First-principles data

Calculations on the reaction RhCp(CO)2* → Rh(cyclo[CCHCHCHCH])(CO)2* + H* on Rh(211) precovered with 1.7 (Cp) per nm² (supercell area of 1.78 nm²) with harmonic transition-state theory on r2SCAN+rVV10//rev-vdW-DF2 (remark: the same calculation in rev-vdW-DF2 missed its lab check on clean surfaces' barriers; the layer rearranges into a higher form than its reference, and a lower one may exist; the search may have missed a lower arrangement of the layer; the barrier may be too low, as DFT didn't follow the whole path; DFT didn't follow the whole path; the saddle is mainly another motion than the bond's breaking; the slab's lower magnetic state isn't used; may be too fast, as any rise to the separated fragments isn't counted) yield a log10 of the probability of reaction per impinging gas molecule at 300 °C, provided the layer does not block it of 0.0. With rev-vdW-DF2, we obtain for Sc(acac)3 adsorbed on Al/Sc-terminated Al3Sc(111) precovered with 15.3 Al per nm² (2.03 nm² cell, acac: acetylacetonate) (remark: the surface itself rearranges; an adsorbed state may be short-lived) a net charge of the adsorbed species by Bader analysis of -1.89 e, an adsorbate-induced work function change of -1.04 eV and a largest harmonic frequency of the adsorbed species of 3114 cm^-1.